Computed values

| compound | symmetry | theory | volume [Å³ per atom] |
|---|---|---|---|
| KSeO3 | #11 | r²SCAN | 19.5 |